## unpassivated AlN(10-10) surface, etch step ClF3(g) → ClF (on 1 N) + 2 F (each on 1 Al) (ClF3 breaking its Cl-F bond), 0.93 nm² surface cell
r2SCAN+rVV10 results
zero-point correction to the reaction energy (from the separated reactants to the product): -0.01 eV

## (2×1)-reconstructed Si(100) surface with each dimer atom capped by one F, Mo atom (bonded to 2 O and 2 Cl) of intact adsorbed MoO2Cl2, adsorbed at an areal density of 0.85/nm²
r2SCAN ΔSCF on r2SCAN+rVV10 geometries results
remark: its lab check passed, but had no case like this; its calibration, in a metal, may not carry over; a bond of the surface opens; less sure, as electrons probably drifted into a level that the hole pulls down; less sure for a transition metal in a compound
core-level Mo 3d5/2 binding energy (from the vacuum level of the adsorbate-free surface, calibrated to one measured line): 237.28 eV

## binding of the CH2N5⁻ anion to [Sn(H2O)5]²⁺ yielding [Sn(CH3N5)(OH)(H2O)2]⁺ + 2 H2O in water, ligand, in any protonation state: 5-aminotetrazolate
LC-ωPBE-D3(BJ)/SMD//B3LYP-D4 with no outer waters results
remark: the same calculation in ωB97M-V/SMD missed its lab check; the method's mean absolute error on like measurements is 8.8 log units
log10 of the binding constant at 25 °C: 14.1

## Sc interstitial in a-Al2O3, average of the lowest-energy sites of the cells
r2SCAN+rVV10 on r2SCAN geometries results
remark: not checked against measurements; a learned potential made the glass; charge or spin leaves the guest in some cells; an electronic state is unsure
transition level above valence band (+2/+1): 3.26 eV

## dmap adsorbed on Ni-terminated δ-Ni2Si(100) (axes b < a < c), dmap: 1-dimethylamino-2-propoxide
rev-vdW-DF2 results
net Bader charge on the adsorbate: -0.66 e
work function change on adsorption (one adsorbate per 1.05 nm²): -1.23 eV
highest harmonic wavenumber of the adsorbate: 3044 cm-1

## gaseous GeF2Br, name: bromodifluorogermyl radical
ωB97X-D3(BJ) results
Hirshfeld charge on the Ge atom: 0.51 e
Hirshfeld charge on each F atom: -0.22 e
Hirshfeld charge on the Br atom: -0.07 e
Hirshfeld spin population on the Ge atom: 0.62
Hirshfeld spin population on each F atom: 0.09
Hirshfeld spin population on the Br atom: 0.21

## amorphous Si2N2O with 1.7 NH2, 3.4 OH and 3.4 NH per nm², reaction N-H* + SiH3Me → N-SiH2Me* + H2 (SiH3Me = methylsilane), 1.18 nm² cell, gas at 10 Pa
transition-state theory on HSE06-D3(BJ)//r2SCAN+rVV10 results
remark: r2SCAN+rVV10 missed its lab check on sticking probabilities; its edge-sharing tetrahedra may be unusually reactive; one patch of a glass that a learned potential made; the slab has a lower form; with estimated vibrations
log10 of the net rate per site in s⁻¹, ignoring competing reactions (150 °C): -12.7
log10 of the net rate per site in s⁻¹, ignoring competing reactions (250 °C): -10.2
log10 of the net rate per site in s⁻¹, ignoring competing reactions (350 °C): -8.5
log10 of the net rate per site in s⁻¹, ignoring competing reactions (450 °C): -7.3

## ZnInGaO4 (R3m), Sc on Zn's site, ordered model, charge +1, no free-carrier scattering, 1e20 defects/cm³
PBEsol (partly with r2SCAN force constants) + T-matrix and Boltzmann transport results
remark: the same calculation in r2SCAN missed its lab check on dopants that give free carriers; the real, disordered material conducts heat much less well
mean phonon-defect scattering rate from the mass change alone (0.5 THz): 0.00054 ns⁻¹
mean phonon-defect scattering rate from the mass change alone (1 THz): 0.0091 ns⁻¹
mean phonon-defect scattering rate from the mass change alone (1.5 THz): 0.049 ns⁻¹
mean phonon-defect scattering rate from the mass change alone (2 THz): 0.21 ns⁻¹
mean phonon-defect scattering rate from the mass change alone (3 THz): 3.2 ns⁻¹
mean phonon-defect scattering rate from the mass change alone (4 THz): 9.0 ns⁻¹

## bare r-TiO2(110) (rutile phase), N atom (in C6H18HfN3; bonded to 2 C and Hf; N-C 1.45 to 1.47 Å, N-Hf 2.07 Å) of the adsorbed product of the step Hf(NMe2)4 → Hf(NMe2)3* + NMe2*, adsorbed at an areal density of 0.87/nm²
r2SCAN ΔSCF on r2SCAN+rVV10 geometries results
remark: not checked against measurements; the product may have lower forms
core-level N 1s binding-energy shift (relative to N bonded to 2 C and Hf in gaseous Hf(NMe2)4): 0.61 eV
initial-state part of the N 1s shift (relative to N bonded to 2 C and Hf in gaseous Hf(NMe2)4): 2.01 eV
final-state (screening) part of the N 1s shift (relative to N bonded to 2 C and Hf in gaseous Hf(NMe2)4): -1.40 eV

## an isolated pair of neutral B and Ni atoms, lowest electronic state found
scalar-relativistic r2SCAN results
highest occupied orbital energy (0.8 Å apart): -3.86 eV
highest occupied orbital energy (0.9 Å apart): -4.01 eV
highest occupied orbital energy (1 Å apart): -4.17 eV
highest occupied orbital energy (1.1 Å apart): -4.35 eV
highest occupied orbital energy (1.2 Å apart): -4.51 eV
highest occupied orbital energy (1.3 Å apart): -4.66 eV

## adsorbate-free Mo(110), reaction SiH4 → SiH3* + H* (dissociative adsorption), 1.12 nm² surface cell
rev-vdW-DF2//r2SCAN+rVV10 results
remark: not checked against measurements
adsorption energy before reaction (negative if bound): -2.44 eV
reaction energy (from the separated reactants to the product): -2.79 eV
reaction energy (from the separated reactants to the product, at the best site found): -2.85 eV

## non-crystalline Al2O3, reaction Al-O + NH3 → Al-NH2 + H-O of one molecule with one Al-O bond, one bond chosen for a low-lying TS, d(Al–O) = 1.88 Å, ∠Al–O–Al = 94° and 131° from this bond, 5 O on the attacked Al, 3 Al on the leaving O
transition-state theory on r2SCAN+rVV10 results
remark: not checked against measurements; a learned potential made the glass; other bonds change too; the search is unsure in glasses with a metal; includes the molecule's move from another atom, where it may react more easily; the attacked bond doesn't fully break; no tunnelling or back reaction
log10 of the rate constant in s⁻¹ (once the molecule is beside the bond, 400 °C): 5.0
log10 of the rate constant in s⁻¹ (once the molecule is beside the bond, 900 °C): 8.6